Calculated properties

Task: estimate the HSE06 result for orthorhombic beryllium mercury magnesium selenide (BeHgMgSe3) in Imm2.
Answer: calculated lowest direct bandgap 1.905 eV

Task: estimate the r²SCAN+rVV10 result for trigonal Hf2SnS2Se4 in P3m1 (remark: doubtful: it includes the strain energy of another functional's geometry).
Answer: heat of formation -1.25 eV per atom

Task: estimate the PET-OMat-S (machine-learned potential) result for tetragonal intermetallic Mg2CuAu4 in I4/mmm.
Answer: Hill-averaged shear modulus GH 25.35 GPa, Young's modulus (Voigt–Reuss–Hill average) 69.75 GPa, second-order elastic constant C11 126.9 GPa, second-order elastic constant C12 78.26 GPa, second-order elastic constant C13 84.19 GPa and second-order elastic constant C33 101.3 GPa

Q: What does r2SCAN give for orthorhombic Ag2HgSiSe4 in Pmn2_1?
A: The atomic volume is 25.8 Å3/atom.

Q: What does PBEsol give for rhombohedral niobium gallium carbide (Nb2GaC) in R-3m?
A: The atomic volume is 14.3 Å3/atom.

Task: estimate the r²SCAN-L result for trigonal ordered Rb0.5K1.5NaSb in P3m1.
Answer: atomic volume 37.8 Å3/atom

Q: What does HISS give for orthorhombic intermetallic Sc2AgZn in Cmcm?
A: The mean density of states in a window of roughly ±0.2 eV centred on EF is 0.442 states/eV per atom.

Q: What does PET-OMAD-S (machine-learned potential) give for monoclinic ordered Mg0.75Zn0.25O in C2/m ((100) in-plane biaxial strain of -0.75%)?
A: The direction-averaged lattice contribution to the thermal conductivity at room temperature is 13.20 W/(m·K) and the direction-averaged lattice contribution to the thermal conductivity at room temperature with every element isotopically pure is 13.74 W/(m·K).

Task: estimate the r2SCAN result for trigonal titanium zirconium tungsten carbide (Ti2Zr3WC3) in P3m1.
Answer: atomic volume 15.1 Å3/atom

Task: estimate the TPSS result for CaSiTeO6 in P312.
Answer: effective mass of electrons 0.54 m_e

Task: estimate the HSE06 result for monoclinic AsB3O6 in C2.
Answer: calculated lowest direct bandgap 6.484 eV

Q: What does r²SCAN+D4 give for K3Au3P2 in R-3m?
A: The heat of formation is -0.54 eV per atom.